DFT results

Calculations on Al2TaC2 (space group C2/m) (Immm order) with r²SCAN yield a volumetric mass density of 7.253 g/cm^3 and a ⟨d_NN⟩ of 2.054 Å. With r²SCAN, we obtain for La3RuSi (space group Pm-3m) a volumetric mass density of 5.862 g/cm^3, a ⟨d_NN⟩ of 2.906 Å, a lattice parameter a of 5.368 Å and a ⟨d⟩ from the Si site to its 12 NNs of 3.795 Å. Calculations on orthorhombic Hg2ZnTe3 (space group Immm) with r²SCAN yield a volumetric mass density of 8.787 g/cm^3, a ⟨d_NN⟩ of 2.929 Å, a lattice parameter a of 4.212 Å, a length of lattice vector b of 5.942 Å, a length of lattice vector c of 12.83 Å and a ⟨d⟩ from the Hg site to its 6 NNs of 3.034 Å. Calculations on monoclinic InAl2GaN3As (space group Pm) with r²SCAN yield a volumetric mass density of 5.164 g/cm^3, a ⟨d_NN⟩ of 2.009 Å, a lattice parameter a of 5.688 Å, a length of lattice vector b of 3.398 Å, a length of lattice vector c of 5.915 Å and an interaxial angle β in the conventional cell of 90.77 degrees. Calculations on trigonal LuCuHgAs2 (space group P3m1) with r²SCAN yield a volumetric mass density of 8.954 g/cm^3, a ⟨d_NN⟩ of 2.612 Å, a lattice parameter a of 4.203 Å, a length of lattice vector c of 7.139 Å and a ⟨d⟩ from the Hg site to its 4 NNs of 2.719 Å. With GGA-PBEsol, we obtain for monoclinic MgLaZn2In (space group C2) a volumetric mass density of 6.177 g/cm^3, a ⟨d_NN⟩ of 2.719 Å, a lattice parameter a of 6.236 Å, a length of lattice vector b of 18.67 Å, a length of lattice vector c of 6.455 Å and an interaxial angle β in the conventional cell of 118.7 degrees. With GGA-PBEsol, we obtain for orthorhombic AgMnTiTe4 (space group Imma) a volumetric mass density of 6.462 g/cm^3, a ⟨d_NN⟩ of 2.692 Å, a lattice parameter a of 7.834 Å, a length of lattice vector b of 8.231 Å, a length of lattice vector c of 11.49 Å and a ⟨d⟩ from the Te site to its 4 NNs of 2.723 Å. Calculations on orthorhombic TiRuNi3Co3 (space group Amm2) with GGA-PBEsol yield a volumetric mass density of 9.126 g/cm^3, a ⟨d_NN⟩ of 2.417 Å, a lattice parameter a of 4.130 Å, a length of lattice vector b of 8.264 Å, a length of lattice vector c of 5.351 Å and a ⟨d⟩ from the Co site to its 14 NNs of 2.622 Å. With r²SCAN, we obtain for Hf3Pd4Si4 (space group Immm) a volumetric mass density of 10.22 g/cm^3, a ⟨d_NN⟩ of 2.516 Å, a lattice parameter a of 3.964 Å, a length of lattice vector b of 6.755 Å, a length of lattice vector c of 13.03 Å and an average distance from the Hf site to its first coordination shell of 2.907 Å. Calculations on zinc-blende SnTe with r²SCAN yield a volumetric mass density of 4.442 g/cm^3, a ⟨d_NN⟩ of 3.104 Å, a lattice parameter a of 7.168 Å and a smallest separation between any tin atom and another atom of 3.104 Å. Experiment gives SnTe (NaCl type, Fm-3m) a density of 6.43 g/cm³. Calculations on Be5Fe (space group F-43m) (+3% uniaxial strain along [001]) with GGA-PBEsol yield a volumetric mass density of 3.389 g/cm^3, a ⟨d_NN⟩ of 2.150 Å, a minimum first-shell distance around Be of 2.028 Å, a longest Be bond length in the first coordination shell of 2.523 Å and a ⟨ε_⊥⟩ of -0.556 %. Measurements on unstrained Be5Fe (phase not stated) find a density of 3.289 g/cm³ (X-ray density). With HSE, we obtain for monoclinic Mg3As2 (space group C2/m) a volumetric mass density of 3.403 g/cm^3, a ⟨d_NN⟩ of 2.607 Å, a lattice parameter a of 16.20 Å, a length of lattice vector b of 4.112 Å, a length of lattice vector c of 9.964 Å and an interaxial angle β in the conventional cell of 100.7 degrees. Experiment gives Mg3As2 (phase not stated) a density of 3.15 g/cm³ (298 K). Calculations on monoclinic BiSbTe2O7 (space group C2/c) with HSE yield a volumetric mass density of 6.116 g/cm^3, a ⟨d_NN⟩ of 1.958 Å, a lattice parameter a of 13.32 Å, a length of lattice vector b of 7.902 Å, a length of lattice vector c of 8.052 Å and an interaxial angle β in the conventional cell of 116.5 degrees. With r²SCAN+D3(BJ), we obtain for trigonal VPt2Se3Te3 (space group P31m) a volumetric mass density of 8.434 g/cm^3, a ⟨d_NN⟩ of 2.561 Å, a lattice parameter a of 6.619 Å, a length of lattice vector c of 5.505 Å and a ⟨d⟩ from the V site to its 3 NNs of 2.482 Å. Calculations on hexagonal Zr6IrBiSb (space group P-62m) with r²SCAN yield a volumetric mass density of 8.868 g/cm^3, a ⟨d_NN⟩ of 2.871 Å, a lattice parameter a of 7.924 Å and a length of lattice vector c of 7.371 Å. With HSE06+D3, we obtain for rhombohedral TiSHBr (space group R3m) a volumetric mass density of 4.289 g/cm^3, a ⟨d_NN⟩ of 2.215 Å, a lattice parameter a of 3.308 Å, a length of lattice vector c of 19.71 Å and a ⟨d⟩ from the Br site to its 6 NNs of 2.631 Å. With GGA-PBEsol, we obtain for BaTiTe3 (space group P3m1) a volumetric mass density of 5.828 g/cm^3, a ⟨d_NN⟩ of 2.930 Å, a lattice parameter a of 4.847 Å, a length of lattice vector c of 7.954 Å and an average distance from the Te site to its first coordination shell of 3.113 Å. With HSE, we obtain for rhombohedral Bi2LaInO6 (space group R3) a volumetric mass density of 7.891 g/cm^3, a ⟨d_NN⟩ of 2.193 Å, a lattice parameter a of 6.081 Å, a length of lattice vector c of 15.13 Å and a ⟨d⟩ from the In site to its 6 NNs of 2.219 Å. Calculations on orthorhombic HfVMo2N2 (space group Amm2) with r²SCAN yield a volumetric mass density of 9.884 g/cm^3, a ⟨d_NN⟩ of 2.004 Å, a lattice parameter a of 3.012 Å, a length of lattice vector b of 7.138 Å, a length of lattice vector c of 7.022 Å and a ⟨d⟩ from the Hf site to its 3 NNs of 2.224 Å. Calculations on rhombohedral Mg2Cd2ZnTe5 (space group R3m) with r²SCAN yield a volumetric mass density of 6.107 g/cm^3, a ⟨d_NN⟩ of 2.963 Å, a lattice parameter a of 4.214 Å, a length of lattice vector c of 51.82 Å and a ⟨d⟩ from the Te site to its 6 NNs of 2.984 Å. With r²SCAN, we obtain for NaCrS2 (space group P-3m1) a volumetric mass density of 3.211 g/cm^3, a ⟨d_NN⟩ of 2.538 Å, a lattice parameter a of 3.560 Å, a length of lattice vector c of 6.552 Å and a ⟨d⟩ from the Cr site to its 6 NNs of 2.435 Å. As measured, NaCrS2 (caswellsilverite, R-3m) has a density of 3.3 g/cm³ (calculated from cell, X-ray). Calculations on Mg2Hg5STe6 (space group Cm) with HSE yield a volumetric mass density of 6.583 g/cm^3, a ⟨d_NN⟩ of 2.727 Å, a length of lattice vector b of 4.570 Å, a length of lattice vector c of 6.394 Å, an interaxial angle β in the conventional cell of 101.2 degrees and a ⟨d⟩ from the Hg site to its 4 NNs of 2.805 Å. Calculations on orthorhombic Mo3Pt5 (space group Pbam) with r²SCAN yield a volumetric mass density of 17.22 g/cm^3, a ⟨d_NN⟩ of 2.723 Å, a lattice parameter a of 5.598 Å, a length of lattice vector b of 11.27 Å, a length of lattice vector c of 3.862 Å and a smallest separation between any platinum atom and another atom of 2.734 Å. Calculations on Cu2Se (space group Cmcm) with GGA-PBEsol yield a volumetric mass density of 6.704 g/cm^3, a ⟨d_NN⟩ of 2.322 Å, a lattice parameter a of 3.998 Å, a length of lattice vector b of 7.432 Å, a length of lattice vector c of 6.872 Å and an average distance from the Cu site to its first coordination shell of 2.482 Å. In experiments on Cu2Se (berzelianite, Fm-3m), the density is 6.65 g/cm³.